| Crystal | Space group | Theory | Cell volume per atom [Å^3/atom] |
|---|---|---|---|
| InCoTeO5 | P1, triclinic | r2SCAN+U+rVV10 | 12.4 |
| BiYO | R-3m, rhombohedral | r2SCAN+rVV10 | 23.6 |
| BiSbS3 | R3m, rhombohedral | r2SCAN+rVV10 | 25.3 |
| VBi2NaO6 | Cc, monoclinic | r2SCAN+rVV10 | 14.9 |
| spinel Co2NiS4 | - | r2SCAN | 14.4 |
| RhLaB | Pmma, orthorhombic | r2SCAN | 18.2 |
| Nb11Tc7O52 | P1 | r2SCAN | 17.3 |
| Fe4Ge3 | P-3m1 | r2SCAN | 14.6 |